Computed values

1. Sc3Ga2Al3P8 (Cmm2), (001) plane strained biaxially by +1.6%, remaining dimensions unchanged: DFT-LDA theoretical lowest direct band-gap energy E_dir 0.773 eV